DFT results

1. CaIr2In3 in Cmcm: DFT (r2SCAN) absorption of a small sphere in water (400 to 700 nm) 21 μm²/μm³, absorption of a small sphere in water (700 to 1350 nm) 7.4 μm²/μm³
2. lanthanum copper magnesium sulfide (LaCuMg2S4) in No. 63: DFT (r2SCAN) shear modulus 37.0 GPa, Young's modulus 96.2 GPa, Poisson ratio 0.30, density 4.08 g/cm³, hydrostatic bulk modulus 79.4 GPa, universal anisotropy index 0.32
3. cobalt aluminum boride (Co2AlB2) in No. 127: DFT (r2SCAN) unscreened plasma energy of free electrons 3.09 eV, lowest plasmon 23.75 eV, plasmonic quality −ε1/ε2 at 633 nm 0.00, sunlight absorbed by an opaque piece 49 %, daylight through a 10 nm film 43 %, mean interband ε2 from 800 to 2500 nm 34
4. ytterbium chromium antimonide (YbCrSb3) in No. 57: DFT (r2SCAN) energy of formation -0.49 eV per atom
5. Ti5Zn2Ga in I4/mmm: DFT (r2SCAN) log moment slope with log volume 1.68, hydrostatic bulk modulus 115 GPa
6. FeIr2 in C2/m: DFT (r2SCAN) states at the Fermi level 0.79 per eV per atom
7. Mg15Sn in P-6m2: DFT (r2SCAN) resistivity times mean free path along worst axis 14.7 ×10⁻¹⁶ Ω m²
8. C3H7N3O4S in No. 14: r2SCAN+rVV10 mean electron mass 3.90 electron masses
9. PuSb in P4/mmm: r2SCAN+rVV10 field gradient Vzz (Sb) -7.16 ×10²¹ V/m², field gradient's asymmetry (Sb) 0.00, quadrupole coupling size (Sb) 94.1 MHz, highest NQR line (Sb) 28.2 MHz
10. K-Zn-In compound KZnIn6 in No. 123: DFT (r2SCAN) mean Bader basin volume (K) 22.2 Å³, mean Bader basin volume (Zn) 19.7 Å³, mean Bader basin volume (In) 30.0 Å³
11. MgPd8Te2 in C2/m: DFT (r2SCAN) unscreened plasma energy of free electrons 3.62 eV, least unscreened plasma energy over polarisations 2.80 eV, plasmonic quality −ε1/ε2 at 633 nm 0.20, sunlight absorbed by an opaque piece 38 %, daylight through a 10 nm film 23 %, width of hyperbolic range 0.00 eV
12. MnCu4Au in F-43m: DFT (r2SCAN) volume 13.2 Å³ per atom